DFT results

At the r²SCAN with HSE06 band edges level, Sr vacancy in SrSnV2O8 in C2/c (in the growth that favours it most) (remark: further charges may be stable) shows a charge-state +2 formation energy (EF at the VB maximum) of 2.59 eV, a charge-state 0 formation energy (EF at the VB maximum) of 4.33 eV, a charge-state -1 formation energy (EF at the VB maximum) of 5.77 eV and a charge-state -2 formation energy (EF at the VB maximum) of 7.40 eV.

At the r²SCAN+rVV10 with HSE06 band edges level, substitutional carbon on the arsenic site in MgSr2As2 in Cmc21 (site 4a at 0 0.17 0.73, in the growth that favours it most) shows a charge-state +1 formation energy (EF at the VB maximum) of 2.27 eV, a charge-state 0 formation energy (EF at the VB maximum) of 2.11 eV and a charge-state -1 formation energy (EF at the VB maximum) of 2.87 eV.

At the r²SCAN with HSE06 band edges level, substitutional fluorine on the sulfur site in lithium orthothioborate (Li3BS3) in Pnma (site 4c at 0.3 0.25 0.16, in the growth that favours it most) shows a charge-state +1 formation energy (EF at the VB maximum) of -0.39 eV, a charge-state 0 formation energy (EF at the VB maximum) of 2.32 eV and a charge-state -1 formation energy (EF at the VB maximum) of 5.92 eV.

At the r²SCAN with HSE06 band edges level, substitutional chlorine on the oxygen site in ZrSr2O4 in Pbam (site 4g at 0.21 0.05 0, in the growth that favours it most) (remark: further charges may be stable) shows a charge-state +1 formation energy (EF at the VB maximum) of -2.80 eV and a charge-state 0 formation energy (EF at the VB maximum) of 1.72 eV.

According to r²SCAN with HSE06 band edges, interstitial nitrogen in WYN3 in P21/m (in equilibrium with the phases into which the crystal would decompose) (remark: further charges may be stable) has a charge-state +3 formation energy (EF at the VB maximum) of 0.47 eV, a charge-state +2 formation energy (EF at the VB maximum) of 1.52 eV, a charge-state +1 formation energy (EF at the VB maximum) of 2.31 eV, a charge-state 0 formation energy (EF at the VB maximum) of 3.55 eV, a charge-state -1 formation energy (EF at the VB maximum) of 4.87 eV and a charge-state -2 formation energy (EF at the VB maximum) of 7.52 eV.

According to r²SCAN with HSE06 band edges, a hydrogen interstitial defect in Al4SiC4 in P63mc (in the growth that favours it most) has a charge-state +1 formation energy (EF at the VB maximum) of 0.27 eV and a charge-state -1 formation energy (EF at the VB maximum) of 2.75 eV.

At the r²SCAN+rVV10 with HSE06 band edges level, antisite tellurium on the selenium sublattice in W3Te2Se4 in P-6m2 (site 2g at 0 0 0.41, in the growth that favours it most) shows a charge-state 0 formation energy (EF at the VB maximum) of 0.02 eV and a charge-state -1 formation energy (EF at the VB maximum) of 1.38 eV.

According to r²SCAN with HSE06 band edges, substitutional magnesium on the terbium site in terbium tantalate (TbTaO4) in C2/c (in the growth that favours it most) (remark: further charges may be stable) has a charge-state +3 formation energy (EF at the VB maximum) of -0.03 eV, a charge-state +2 formation energy (EF at the VB maximum) of 0.89 eV, a charge-state +1 formation energy (EF at the VB maximum) of 2.34 eV, a charge-state 0 formation energy (EF at the VB maximum) of 2.57 eV and a charge-state -1 formation energy (EF at the VB maximum) of 3.46 eV.